First-principles data

According to r2SCAN+D3(BJ), beta-Y2Si2O7 in C2/m (+1.5% uniaxial strain along [010]) has a lowest zone-center optical phonon frequency (negative if imaginary) of 108.5 cm-1.
At the PET-OMAD-S (machine-learned potential) level, hcp Pb in P63/mmc shows a lowest zone-center optical phonon frequency (negative if imaginary) of 20.99 cm-1.
At the PBE+D3(BJ) level, rhombohedral CdCl2 in R-3m shows a lowest zone-center optical phonon frequency (negative if imaginary) of 127.3 cm-1.
At the SevenNet-0 (machine-learned potential) level, hexagonal ZnSe shows a lowest zone-center optical phonon frequency (negative if imaginary) of 57.24 cm-1.
According to PET-MAD-S 1.6 (machine-learned potential), monoclinic NbTiRu2O8 in P2/m has a lowest zone-center optical phonon frequency (negative if imaginary) of -119.8 cm-1.
At the LDA level, anatase TiO2 in I41/amd shows a lowest zone-center optical phonon frequency (negative if imaginary) of 153.2 cm-1.
At the PET-OMat-S (machine-learned potential) level, tetragonal ZrWTe8 in P422 shows a lowest zone-center optical phonon frequency (negative if imaginary) of 63.84 cm-1.
According to MACE-MPA-0 (machine-learned potential), trigonal GeZn2O3 in P3m1 has a lowest zone-center optical phonon frequency (negative if imaginary) of -31.94 cm-1.
According to GGA-PBEsol, tetragonal K2TaSbO6 in P4/mmm has a lowest zone-center optical phonon frequency (negative if imaginary) of 72.16 cm-1.
At the PET-OMat-S (machine-learned potential) level, orthorhombic Au4PbSnP4 in Amm2 shows a lowest zone-center optical phonon frequency (negative if imaginary) of 13.51 cm-1.
At the GGA-PBE level, wurtzite AlAs in P63mc (+3.6% biaxial strain in the (10-10) plane) shows a lowest zone-center optical phonon frequency (negative if imaginary) of 75.01 cm-1.
According to GGA-PBE, cubic Ni2InSn in Fm-3m has a lowest zone-center optical phonon frequency (negative if imaginary) of 86.61 cm-1.